Ti8C5 (R-3m), Pt substituting for Ti (3-fold site), 1 in 16 / optB88-vdW / N(E) within ~0.4 eV of E_F 0.565 states/eV per atom
V₃Fe (Pm-3n), point defect Mn_Fe, 1/8 substitution / PBEsol / N(E) within ~0.4 eV of E_F 0.862 states/eV per atom
CaMgLaAg (P4mm), point defect In_Mg, 1/8 substitution / OFR2 / N(E) within ~0.4 eV of E_F 0.866 states/eV per atom
Ba₃Mg₂Al₇ (C2/m), point defect Cd_Mg, 1/6 substitution / r²SCAN / N(E) within ~0.4 eV of E_F 0.406 states/eV per atom
LaPd2Au (Pmma), Hf substituting for La, 1 in 8 / r2SCAN-L / N(E) within ~0.4 eV of E_F 0.410 states/eV per atom
CaMnFeSi2 (I-4m2), Ge substituting for Si, 10% Ge / HSE06 / N(E) within ~0.4 eV of E_F 0.340 states/eV per atom / spin polarisation of the electronic states near the Fermi level -18.47 % / total spin magnetic moment of the cell 34.97 μB / maximum spin magnetic moment on a single atom 4.054 μB
Ti6Al2N (Fm-3m), Hf substituting for Ti, 1 in 24 / TM / N(E) within ~0.4 eV of E_F 1.026 states/eV per atom
PdAg₃ (P6₃/mmc) / HISS / N(E) within ~0.4 eV of E_F 0.210 states/eV per atom
Ti₅MnIr₆ (Immm), neutral point defect Mn_Ir (13-fold site), 24-atom simulation cell / PBEsol / N(E) within ~0.4 eV of E_F 0.661 states/eV per atom / spin polarisation of the electronic states near the Fermi level -7.69 % / total spin magnetic moment of the cell 2.531 μB / maximum spin magnetic moment on a single atom 1.900 μB
antimony phosphide (P-1), neutral point defect Pᵢ, 36-atom simulation cell / rVV10 / N(E) within ~0.4 eV of E_F 0.213 states/eV per atom
Ba₂LaZrO₆ (C2/m) / WC / N(E) within ~0.4 eV of E_F 0.923 states/eV per atom
Y₃PdAl₅ (P31m), neutral point defect Y_Al (9-fold site), 27-atom simulation cell / LDA / N(E) within ~0.4 eV of E_F 0.488 states/eV per atom
TaIrSi (P2₁/m), point defect Zn_Si (next to 5 Ir and 4 Ta), 1/12 substitution / PBEsol / N(E) within ~0.4 eV of E_F 0.432 states/eV per atom
Bi₅S₇ (C2/m), neutral point defect Va_Bi (site 1 of 3), 36-atom simulation cell / r²SCAN / N(E) within ~0.4 eV of E_F 0.005 states/eV per atom
Fe₃Te₄ (R-3), point defect S_Te (3-fold site), 1/16 substitution / r²SCAN / N(E) within ~0.4 eV of E_F 0.572 states/eV per atom / spin polarisation of the electronic states near the Fermi level 5.44 % / total spin magnetic moment of the cell 29 μB / maximum spin magnetic moment on a single atom 2.731 μB
Ni₃Sn₄ (R-3m), neutral point defect Va_Sn (10-fold site), 28-atom simulation cell / r²SCAN / N(E) within ~0.4 eV of E_F 0.433 states/eV per atom